Calculated properties

* SbP₃O₄F₄ (P1), constrained to the AsP₃O₄F₄ lattice: DD-PBE0+SOC computed bandgap energy 6.12 eV
* SrAl (I4/mmm): r2SCAN meta-GGA computed bandgap energy 0.00 eV